When monoclinic Mg₃RbKGeP₄ [P2] (-1.2% [001] uniaxial strain) is calculated with RS-DDH, the theoretical band gap is 1.85 eV. We ran HSE06 on Ag2CdSnS4 [I-42m] (on the lattice of Ag2ZnSnS4) and found that its theoretical band gap is 1.43 eV. We ran HSE03 on tetragonal ZnNi₂V [P4/mmm] and found that its theoretical band gap is 0.00 eV. When hexagonal SnNiNb [P6₃/mmc] is calculated with N12-SX, the theoretical band gap is 0.00 eV.